According to r2SCAN+rVV10, monoclinic KSc3S5 [P21/m] has a density of 2.73 g/cc and an atomization energy per atom of 5.36 eV per atom. At the r²SCAN level, monoclinic Si39BC39As [Cm] shows a density of 3.28 g/cc and an atomization energy per atom of 6.35 eV per atom. According to r²SCAN, Cu6Au3Be2Zn4 [I4/mmm] has a density of 10.85 g/cc, a formation energy with respect to competing phases of 39 meV atom⁻¹, an atomization energy per atom of 3.23 eV per atom and a total density of states (TDOS) at EF of 0.25 per eV per atom. According to r²SCAN, hexagonal Zr4SiC3 [P63/mmc] has a density of 6.06 g/cc, a formation energy with respect to competing phases of 54 meV atom⁻¹, an atomization energy per atom of 7.23 eV per atom and a total density of states (TDOS) at EF of 0.24 per eV per atom. According to r2SCAN+rVV10, CdS2 [Pbca] has a density of 4.59 g/cc, a formation energy with respect to competing phases of 46 meV atom⁻¹ and an atomization energy per atom of 2.97 eV per atom. At the r²SCAN level, hexagonal NiZn3 [P63/mmc] shows a density of 8.42 g/cc, a formation energy with respect to competing phases of 34 meV atom⁻¹, an atomization energy per atom of 2.44 eV per atom and a total density of states (TDOS) at EF of 0.37 per eV per atom. According to r²SCAN, monoclinic SnTa2O6 [C2] has a density of 7.50 g/cc and an atomization energy per atom of 6.67 eV per atom. According to r²SCAN, hexagonal Cu5Al [P-62m] has a density of 8.06 g/cc, a formation energy with respect to competing phases of -1 meV atom⁻¹, an atomization energy per atom of 3.98 eV per atom and a total density of states (TDOS) at EF of 0.27 per eV per atom. According to r²SCAN, YAG (Y3Al5O12) [Ia-3d] has a density of 4.55 g/cc, a formation energy with respect to competing phases of -22 meV atom⁻¹ and an atomization energy per atom of 6.80 eV per atom. Experimentally, it has a density of 4.5 g/cm³ (garnet). At the r2SCAN+rVV10 level, hexagonal CuNbSe2 [P63mc] shows a density of 7.00 g/cc, a formation energy with respect to competing phases of 59 meV atom⁻¹ and an atomization energy per atom of 4.77 eV per atom. At the r2SCAN+D4 level, α-As2Se3 shows a density of 4.83 g/cc and a formation energy with respect to competing phases of -32 meV atom⁻¹. In the lab, it shows a density of 4.85 g/cm³ (monoclinic, single crystal, 293 K). According to r²SCAN, C40 TaGe2 has a density of 11.26 g/cc, a formation energy with respect to competing phases of 26 meV atom⁻¹, an atomization energy per atom of 5.44 eV per atom and a total density of states (TDOS) at EF of 0.39 per eV per atom. Experiment gives TaGe2 (P6422) a density of 11.392 g/cm³ (CrSi2 type, X-ray density). According to r²SCAN, 14H-SiC has a density of 3.22 g/cc, a formation energy with respect to competing phases of -300 meV atom⁻¹ and an atomization energy per atom of 6.44 eV per atom. When SiC (α (6H), P63mc) is measured, the density is 3.2 g/cm³. When SiC (β (cubic), F-43m) is measured, the cohesive energy is 6.34 eV per atom. According to r²SCAN, Cs3BO3 [R-3c] has a density of 4.45 g/cc, a formation energy with respect to competing phases of 58 meV atom⁻¹ and an atomization energy per atom of 4.39 eV per atom. At the r2SCAN+rVV10 level, rhombohedral NaMoAs [R-3] shows a density of 5.09 g/cc, a formation energy with respect to competing phases of 46 meV atom⁻¹, an atomization energy per atom of 3.76 eV per atom and a total density of states (TDOS) at EF of 0.45 per eV per atom. At the r²SCAN level, hexagonal Zr5ZnPb3 [P63/mcm] shows a density of 9.57 g/cc, a formation energy with respect to competing phases of -62 meV atom⁻¹, an atomization energy per atom of 4.70 eV per atom and a total density of states (TDOS) at EF of 0.63 per eV per atom. According to r2SCAN+D4, tetragonal BiSbO3 [P4/nmm] has a density of 7.98 g/cc. According to r²SCAN, orthorhombic ScMoO3 [Pnma] has a density of 5.65 g/cc, a formation energy with respect to competing phases of 172 meV atom⁻¹ and an atomization energy per atom of 6.33 eV per atom. At the r2SCAN+rVV10 level, orthorhombic Cd2ZnTe2Se [Cmc21] shows a density of 5.74 g/cc, a formation energy with respect to competing phases of 30 meV atom⁻¹ and an atomization energy per atom of 2.60 eV per atom. At the r²SCAN level, monoclinic LiZn5Ti12O30 [Cm] shows a density of 4.20 g/cc, a formation energy with respect to competing phases of 56 meV atom⁻¹ and a total density of states (TDOS) at EF of 0.18 per eV per atom. At the r²SCAN level, tetragonal ScAl [P4] shows a density of 3.09 g/cc, a formation energy with respect to competing phases of 43 meV atom⁻¹, an atomization energy per atom of 4.24 eV per atom and a total density of states (TDOS) at EF of 0.50 per eV per atom. According to r²SCAN, tetragonal Be4HgPo4Te [I-4] has a density of 7.41 g/cc, a formation energy with respect to competing phases of 29 meV atom⁻¹ and an atomization energy per atom of 2.82 eV per atom. At the r²SCAN level, monoclinic Ta2O5 [P2/m] shows a density of 7.90 g/cc, a formation energy with respect to competing phases of 32 meV atom⁻¹ and an atomization energy per atom of 7.36 eV per atom. In experiments on Ta2O5 (rhombic), the cohesive energy is 7.1745 eV per atom (0 K). In experiments on Ta2O5 (β, orthorhombic), the density is 8.18 g/cm³. At the r2SCAN+rVV10 level, orthorhombic CaPbGeO4 [Pnma] shows a density of 5.78 g/cc and an atomization energy per atom of 5.13 eV per atom.